First-principles data

HSE06 predicts that the (001) face of Ag3TeS3 (P21/m, monoclinic) (8.1 Å film) has a work function Φ of 5.31 eV.